Calculated properties

AgAlTeSe (No. 24) by r2SCAN+rVV10 shifted to the HSE06 gap => RI (long-wavelength limit) 2.59, clamped-ion dielectric permittivity ε(∞) 6.70, index of refraction n for 589 nm light 2.87, optical anisotropy Δn in the long-wavelength limit 0.046, birefringence at a wavelength of 589 nm 0.038, direct optical absorption onset E_onset at 1 μm⁻¹ 2.16 eV
AgCd2GaS4 (Pmn21) by r2SCAN shifted to the HSE06 gap => RI (long-wavelength limit) 2.33, clamped-ion dielectric permittivity ε(∞) 5.44, index of refraction n for 589 nm light 2.51, optical anisotropy Δn in the long-wavelength limit 0.025, birefringence at a wavelength of 589 nm 0.014, direct optical absorption onset E_onset at 1 μm⁻¹ 2.31 eV
Ba3HfF10 (No. 63) by r2SCAN shifted to the HSE06 gap => RI (long-wavelength limit) 1.55, clamped-ion dielectric permittivity ε(∞) 2.39, index of refraction n for 589 nm light 1.56, optical anisotropy Δn in the long-wavelength limit 0.018, birefringence at a wavelength of 589 nm 0.018, Abbe number 97
Al2HfO5 (No. 63) by r2SCAN shifted to the HSE06 gap => RI (long-wavelength limit) 1.80, clamped-ion dielectric permittivity ε(∞) 3.25, index of refraction n for 589 nm light 1.82, optical anisotropy Δn in the long-wavelength limit 0.033, birefringence at a wavelength of 589 nm 0.035, Abbe number 60
C15H20BrNO3 (No. 4) by r2SCAN+rVV10 shifted to the HSE06 gap => RI (long-wavelength limit) 1.68, clamped-ion dielectric permittivity ε(∞) 2.83, index of refraction n for 589 nm light 1.71, optical anisotropy Δn in the long-wavelength limit 0.206, birefringence at a wavelength of 589 nm 0.230, Abbe number 33
Ag2Bi2O2SeS (P4mm) by r2SCAN shifted to the HSE06 gap + SOC => RI (long-wavelength limit) 3.25, clamped-ion dielectric permittivity ε(∞) 10.6, index of refraction n for 589 nm light 4.01, optical anisotropy Δn in the long-wavelength limit 0.157, birefringence at a wavelength of 589 nm 0.080, direct optical absorption onset E_onset at 1 μm⁻¹ 1.36 eV
Rb3CaGe2Cl9 (No. 164) by r2SCAN+rVV10 shifted to the HSE06 gap => RI (long-wavelength limit) 1.92, clamped-ion dielectric permittivity ε(∞) 3.68, index of refraction n for 589 nm light 2.01, optical anisotropy Δn in the long-wavelength limit 0.009, birefringence at a wavelength of 589 nm 0.014, Abbe number 12
ZnF2·2H2O (No. 12) by r2SCAN+rVV10 shifted to the HSE06 gap => RI (long-wavelength limit) 1.49, clamped-ion dielectric permittivity ε(∞) 2.21, index of refraction n for 589 nm light 1.50, optical anisotropy Δn in the long-wavelength limit 0.068, birefringence at a wavelength of 589 nm 0.068, Abbe number 94
Ca4Al6PoO12 (No. 217) by r2SCAN shifted to the HSE06 gap + SOC => RI (long-wavelength limit) 1.76, clamped-ion dielectric permittivity ε(∞) 3.09, index of refraction n for 589 nm light 1.82, Abbe number 16, direct optical absorption onset E_onset at 1 μm⁻¹ 3.20 eV, calculated absorption onset relative to the band gap 0.03 eV
Cs2TiF6 (No. 164) by r2SCAN shifted to the HSE06 gap => RI (long-wavelength limit) 1.55, clamped-ion dielectric permittivity ε(∞) 2.41, index of refraction n for 589 nm light 1.56, optical anisotropy Δn in the long-wavelength limit 0.016, birefringence at a wavelength of 589 nm 0.017, Abbe number 62
C30H30N6O4 (No. 2) by r2SCAN+rVV10 shifted to the HSE06 gap => RI (long-wavelength limit) 2.56, clamped-ion dielectric permittivity ε(∞) 6.54, optical anisotropy Δn in the long-wavelength limit 1.090, birefringence at a wavelength of 589 nm 1.770, direct optical absorption onset E_onset at 1 μm⁻¹ 0.54 eV, calculated absorption onset relative to the band gap 0.09 eV
Li4Sc3GaS8 (No. 166) by r2SCAN shifted to the HSE06 gap => RI (long-wavelength limit) 2.53, clamped-ion dielectric permittivity ε(∞) 6.42, index of refraction n for 589 nm light 2.70, optical anisotropy Δn in the long-wavelength limit 0.181, birefringence at a wavelength of 589 nm 0.231, direct optical absorption onset E_onset at 1 μm⁻¹ 1.77 eV
K3TcO4 (No. 31) by r2SCAN shifted to the HSE06 gap => RI (long-wavelength limit) 1.84, clamped-ion dielectric permittivity ε(∞) 3.38, index of refraction n for 589 nm light 1.91, optical anisotropy Δn in the long-wavelength limit 0.098, birefringence at a wavelength of 589 nm 0.110, direct optical absorption onset E_onset at 1 μm⁻¹ 2.60 eV
K2PdF4 (C2/m) by r2SCAN shifted to the HSE06 gap => RI (long-wavelength limit) 1.53, clamped-ion dielectric permittivity ε(∞) 2.33, index of refraction n for 589 nm light 1.54, optical anisotropy Δn in the long-wavelength limit 0.083, birefringence at a wavelength of 589 nm 0.089, Abbe number 52
KHoP4O12 (No. 15) by r2SCAN shifted to the HSE06 gap => RI (long-wavelength limit) 1.61, clamped-ion dielectric permittivity ε(∞) 2.59, index of refraction n for 589 nm light 1.62, optical anisotropy Δn in the long-wavelength limit 0.027, birefringence at a wavelength of 589 nm 0.028, Abbe number 81
BiRuSbO6 (No. 163) by r2SCAN shifted to the HSE06 gap => RI (long-wavelength limit) 2.60, clamped-ion dielectric permittivity ε(∞) 6.75, index of refraction n for 589 nm light 2.29, optical anisotropy Δn in the long-wavelength limit 0.362, birefringence at a wavelength of 589 nm 0.219, direct optical absorption onset E_onset at 1 μm⁻¹ 1.77 eV
MgZnGeO4 (No. 74) by r2SCAN shifted to the HSE06 gap => RI (long-wavelength limit) 1.83, clamped-ion dielectric permittivity ε(∞) 3.36, index of refraction n for 589 nm light 1.86, optical anisotropy Δn in the long-wavelength limit 0.016, birefringence at a wavelength of 589 nm 0.018, Abbe number 44
Sr4ScV3O12 (No. 139) by r2SCAN+U shifted to the HSE06 gap => RI (long-wavelength limit) 2.44, clamped-ion dielectric permittivity ε(∞) 5.97, index of refraction n for 589 nm light 3.15, optical anisotropy Δn in the long-wavelength limit 0.070, birefringence at a wavelength of 589 nm 0.567, direct optical absorption onset E_onset at 1 μm⁻¹ 2.17 eV
LiYAs2O7 (No. 5) by r2SCAN shifted to the HSE06 gap => RI (long-wavelength limit) 1.70, clamped-ion dielectric permittivity ε(∞) 2.90, index of refraction n for 589 nm light 1.72, optical anisotropy Δn in the long-wavelength limit 0.025, birefringence at a wavelength of 589 nm 0.024, Abbe number 53
KAuGeS3 (No. 14) by r2SCAN+rVV10 shifted to the HSE06 gap => RI (long-wavelength limit) 2.31, clamped-ion dielectric permittivity ε(∞) 5.36, index of refraction n for 589 nm light 2.45, optical anisotropy Δn in the long-wavelength limit 0.237, birefringence at a wavelength of 589 nm 0.268, Abbe number 13
Gd2(CN2)NBr (No. 65) by r2SCAN shifted to the HSE06 gap => RI (long-wavelength limit) 2.24, clamped-ion dielectric permittivity ε(∞) 5.02, index of refraction n for 589 nm light 2.33, optical anisotropy Δn in the long-wavelength limit 0.135, birefringence at a wavelength of 589 nm 0.146, Abbe number 19
Sr2PrCu2GaO7 (No. 46) by r2SCAN shifted to the HSE06 gap => RI (long-wavelength limit) 2.13, clamped-ion dielectric permittivity ε(∞) 4.52, index of refraction n for 589 nm light 2.26, optical anisotropy Δn in the long-wavelength limit 0.305, birefringence at a wavelength of 589 nm 0.437, Abbe number 9.1
Pb4IF7 (No. 63) by r2SCAN shifted to the HSE06 gap => RI (long-wavelength limit) 2.01, clamped-ion dielectric permittivity ε(∞) 4.04, index of refraction n for 589 nm light 2.07, optical anisotropy Δn in the long-wavelength limit 0.046, birefringence at a wavelength of 589 nm 0.060, Abbe number 21
Cs2SnGe3O9 (No. 176) by r2SCAN shifted to the HSE06 gap => RI (long-wavelength limit) 1.73, clamped-ion dielectric permittivity ε(∞) 2.98, index of refraction n for 589 nm light 1.75, optical anisotropy Δn in the long-wavelength limit 0.031, birefringence at a wavelength of 589 nm 0.033, Abbe number 48
LiTlSnTe2 (No. 12) by r2SCAN+rVV10 shifted to the HSE06 gap => RI (long-wavelength limit) 3.39, clamped-ion dielectric permittivity ε(∞) 11.5, index of refraction n for 589 nm light 4.25, optical anisotropy Δn in the long-wavelength limit 0.316, birefringence at a wavelength of 589 nm 0.985, direct optical absorption onset E_onset at 1 μm⁻¹ 1.35 eV
ordered Mg0.5Hg0.5S (No. 156) by r2SCAN shifted to the HSE06 gap => RI (long-wavelength limit) 2.34, clamped-ion dielectric permittivity ε(∞) 5.49, index of refraction n for 589 nm light 2.58, optical anisotropy Δn in the long-wavelength limit 0.013, birefringence at a wavelength of 589 nm 0.002, direct optical absorption onset E_onset at 1 μm⁻¹ 1.75 eV
SrAgScTe3 (No. 62) by r2SCAN+rVV10 shifted to the HSE06 gap => RI (long-wavelength limit) 2.98, clamped-ion dielectric permittivity ε(∞) 8.89, index of refraction n for 589 nm light 3.58, optical anisotropy Δn in the long-wavelength limit 0.085, birefringence at a wavelength of 589 nm 0.249, direct optical absorption onset E_onset at 1 μm⁻¹ 1.53 eV
Hf3Ni3As4 (No. 220) by r2SCAN shifted to the HSE06 gap => RI (long-wavelength limit) 4.64, clamped-ion dielectric permittivity ε(∞) 21.5, index of refraction n for 589 nm light 5.18, direct optical absorption onset E_onset at 1 μm⁻¹ 1.41 eV, calculated absorption onset relative to the band gap 0.17 eV, direct optical absorption onset E_onset at 10 μm⁻¹ 1.65 eV
Sr4PbO5 (No. 79) by r2SCAN shifted to the HSE06 gap => RI (long-wavelength limit) 2.06, clamped-ion dielectric permittivity ε(∞) 4.26, index of refraction n for 589 nm light 2.14, optical anisotropy Δn in the long-wavelength limit 0.017, birefringence at a wavelength of 589 nm 0.032, Abbe number 18
Li2VP2O7 (No. 2) by r2SCAN+U shifted to the HSE06 gap => RI (long-wavelength limit) 1.63, clamped-ion dielectric permittivity ε(∞) 2.67, index of refraction n for 589 nm light 1.65, optical anisotropy Δn in the long-wavelength limit 0.019, birefringence at a wavelength of 589 nm 0.019, Abbe number 70
Na2MgScF7 (No. 74) by r2SCAN shifted to the HSE06 gap => RI (long-wavelength limit) 1.39, clamped-ion dielectric permittivity ε(∞) 1.94, index of refraction n for 589 nm light 1.40, optical anisotropy Δn in the long-wavelength limit 0.013, birefringence at a wavelength of 589 nm 0.013, Abbe number 90
Ag8SF6 (No. 148) by r2SCAN shifted to the HSE06 gap => RI (long-wavelength limit) 2.32, clamped-ion dielectric permittivity ε(∞) 5.39, index of refraction n for 589 nm light 2.49, optical anisotropy Δn in the long-wavelength limit 0.079, birefringence at a wavelength of 589 nm 0.346, direct optical absorption onset E_onset at 1 μm⁻¹ 1.31 eV